{"compound": "ScZr2Al", "space_group": "P4/mmm, No. 123", "system": "manganese atom occupying a zirconium lattice site, 1/16 substitution", "method": "DFT-r2SCAN", "remark": "doubtful: it includes the strain energy of another functional's geometry", "substitution energy [eV]": 0.50}
{"compound": "ZrTi2SnSe8", "space_group": "P2/m", "system": "sheet, 1 layer", "method": "optPBE-vdW", "formation energy [eV/atom]": -0.87}
{"compound": "Ni5Sn7", "space_group": "I4mm, No. 107", "system": "bismuth atom occupying a tin lattice site (site 3 of 3), 1/21 substitution", "method": "DFT-HSE06", "substitution energy [eV]": 0.86}
{"compound": "Pd3Au8", "space_group": "C2/m, No. 12", "system": "neutral native gold interstitial, 33-atom host supercell, Au-rich regime", "method": "r²SCAN+D3(BJ)-ATM", "remark": "doubtful: it includes the strain energy of another functional's geometry", "formation energy [eV]": 3.59}
{"compound": "Y6RuSb2", "space_group": "P-62m, No. 189", "method": "HSE12s", "density of states within about 0.2 eV of the Fermi level [states/eV per atom]": 0.872}
{"compound": "RuO2", "space_group": "Pa-3, No. 205", "system": "silicon atom occupying a ruthenium lattice site, 1/8 substitution", "method": "r²SCAN+SOC", "density of states within about 0.4 eV of the Fermi level [states/eV per atom]": 0.556}
{"compound": "La2PtCu3Al4", "space_group": "P-4m2, No. 115", "system": "silicon atom occupying an aluminum lattice site (site 2 of 3), 1/16 substitution", "method": "DFT-r2SCAN", "lattice constant a [Å]": 4.285, "lattice constant c [Å]": 10.24, "mean distance from the doped site to its 4 nearest neighbours [Å]": 2.450, "change in volume per atom [%]": -0.625}
{"compound": "LaAlGeO5", "space_group": "C2/c, No. 15", "system": "neutral lanthanum vacancy, supercell of 32 atoms", "method": "N12", "net spin moment of the cell [μB]": 3.002, "largest spin moment on one atom [μB]": 0.665}
{"compound": "Ag5InF8", "space_group": "I-4", "system": "neutral O interstitial, 28-atom cell, from the pure elements", "method": "SevenNet-0 (machine-learned potential)", "formation energy [eV]": 1.53}
{"compound": "AuCoO2", "space_group": "R-3m, No. 166", "system": "neutral cobalt vacancy, supercell of 28 atoms", "method": "PBEsol+U", "remark": "doubtful: the run may have ended in a false, metastable or unconverged electronic or spin state", "net spin moment of the cell [μB]": 21, "largest spin moment on one atom [μB]": 2.969}
{"compound": "Mg2Pd3As2", "space_group": "C2/m, No. 12", "system": "(010) slab, slab thickness = 9.2 Å", "method": "DFT-HSE06", "remark": "doubtful: it includes the strain energy of another functional's geometry", "surface energy [J/m2]": 1.04}
{"compound": "Ba6PdN", "space_group": "R-3, No. 148", "system": "arsenic atom occupying a nitrogen lattice site, 1/4 substitution", "method": "DFT-PBEsol", "density of states within about 0.4 eV of the Fermi level [states/eV per atom]": 1.063}